At the DFT-r2SCAN level, double perovskite Ca2InSbO6 shows an elastic constant (C11) of 248 GPa, an elastic constant (C12) of 115 GPa, an elastic constant (C13) of 99.3 GPa, an elastic constant (C22) of 284 GPa, an elastic constant (C23) of 102 GPa and an elastic constant (C33) of 257 GPa. At the DFT-r2SCAN level, Zn3As2O6 (P21/c) shows an elastic constant (C44) of 11.4 GPa, an elastic constant (C55) of 18.2 GPa, an elastic constant (C66) of 23.0 GPa, an elastic constant (C15) of 4.6 GPa, an elastic constant (C25) of 6.0 GPa and an elastic constant (C35) of -3.7 GPa. At the DFT-r2SCAN level, monoclinic Zr2Au (C2/m, no. 12) shows an elastic constant (C44) of 32.9 GPa, an elastic constant (C55) of 54.7 GPa, an elastic constant (C66) of 59.3 GPa, an elastic constant (C15) of -6.9 GPa, an elastic constant (C25) of 12.1 GPa and an elastic constant (C35) of -6.8 GPa. According to r²SCAN+U, rhombohedral Ba2Co9O14 (R-3, no. 148) has an elastic constant (C11) of 289 GPa, an elastic constant (C12) of 119 GPa, an elastic constant (C13) of 75.0 GPa, an elastic constant (C33) of 300 GPa, an elastic constant (C44) of 25.9 GPa and an elastic constant (C14) of 12.7 GPa. According to r²SCAN+U+rVV10, monoclinic C4H6NiO6 (P21/c, no. 14) has an elastic constant (C11) of 51.8 GPa, an elastic constant (C12) of -0.9 GPa, an elastic constant (C13) of 14.9 GPa, an elastic constant (C22) of 15.6 GPa, an elastic constant (C23) of 15.0 GPa and an elastic constant (C33) of 68.3 GPa. According to DFT-r2SCAN, TaMo5 (C2/m) has an elastic constant (C11) of 450 GPa, an elastic constant (C12) of 158 GPa, an elastic constant (C13) of 178 GPa, an elastic constant (C22) of 472 GPa, an elastic constant (C23) of 158 GPa and an elastic constant (C33) of 452 GPa. According to r²SCAN+U, monoclinic BaYCr2O8 (C2, no. 5) has an elastic constant (C46) of -2.0 GPa. According to DFT-r2SCAN, BiGaIr2S6 (P21/m) has an elastic constant (C44) of 40.8 GPa, an elastic constant (C55) of 20.2 GPa, an elastic constant (C66) of 36.9 GPa, an elastic constant (C15) of -1.1 GPa, an elastic constant (C25) of -5.0 GPa and an elastic constant (C35) of -15.3 GPa. At the DFT-r2SCAN level, orthorhombic LaNiAgAl5 (Imm2, no. 44) shows an elastic constant (C44) of 45.9 GPa, an elastic constant (C55) of 59.7 GPa and an elastic constant (C66) of 73.1 GPa. According to r²SCAN+rVV10, CaBi2S4 (Pnma) has an elastic constant (C11) of 68.5 GPa, an elastic constant (C12) of 31.8 GPa, an elastic constant (C13) of 52.0 GPa, an elastic constant (C22) of 109 GPa, an elastic constant (C23) of 31.4 GPa and an elastic constant (C33) of 76.6 GPa. At the DFT-r2SCAN level, MgPdZn2 (Pmmn) shows an elastic constant (C44) of 7.4 GPa, an elastic constant (C55) of 43.0 GPa and an elastic constant (C66) of 28.8 GPa. According to r²SCAN+rVV10, triclinic C14H20O4 (P-1, no. 2) has an elastic constant (C24) of 0.4 GPa, an elastic constant (C25) of 0.0 GPa, an elastic constant (C26) of -4.0 GPa, an elastic constant (C34) of -0.7 GPa, an elastic constant (C35) of -1.2 GPa and an elastic constant (C36) of 2.9 GPa.